DFT results

| Crystal | Symmetry | Functional | Result |
|---|---|---|---|
| Zr2SbS | R3m | HSE06 | calculated energy band gap 0.00 eV |
| La2RhAuC | P4/mmm | PBEsol | near-Fermi-level density of states (DOS, window half-width ≈ 0.2 eV) 0.481 states/eV per atom; Hill shear modulus 40.63 GPa; Young's modulus (Voigt–Reuss–Hill average) 107.9 GPa; single-crystal elastic constant C11 172.0 GPa; single-crystal elastic constant C12 49.91 GPa; single-crystal elastic constant C13 50.68 GPa |